Computed values

Co (space group P63/mmc), cleavage through a sheet of Ge on Co sites in the (0001) plane, 4.78 Ge per nm² or 1 per 4 primitive cells of the plane, neutral cell, cut between atomic planes 1.98 Å apart / r²SCAN+rVV10 on rescaled PBEsol geometries (remark: not checked against measurements) / change in rigid work of separation per Ge atom relative to the pure crystal -1.20 eV / maximum traction under rigid separation (estimated at the PBEsol peak-traction opening) 30.0 GPa / estimated change in peak cohesive stress (σ_max − σ_max,pure)/σ_max,pure at the PBEsol peak-traction opening -18.7 %
Si (space group #227), cleavage along a (110) plane doped with Ge at Si sites, 1.19 Ge per nm² or 1 per 4 primitive cells of the plane, neutral cell, cut between atomic planes 1.92 Å apart / PBEsol on rescaled r²SCAN geometries (remark: not checked against measurements) / change in rigid work of separation per Ge atom relative to the pure crystal -0.20 eV / maximum traction under rigid separation (estimated at the r2SCAN peak-traction opening) 24.3 GPa / estimated change in peak cohesive stress (σ_max − σ_max,pure)/σ_max,pure at the r2SCAN peak-traction opening -0.7 %
Rh (space group #225), cleavage along a (111) plane doped with Ge at Rh sites, 4.0 Ge per nm² or 1 per 4 primitive cells of the plane, neutral cell, cut between atomic planes 2.19 Å apart / PBEsol on rescaled r²SCAN geometries (remark: not checked against measurements) / change in rigid work of separation per Ge atom relative to the pure crystal -0.84 eV / maximum traction under rigid separation (estimated at the r2SCAN peak-traction opening) 33.7 GPa / estimated change in peak cohesive stress (σ_max − σ_max,pure)/σ_max,pure at the r2SCAN peak-traction opening -10.9 %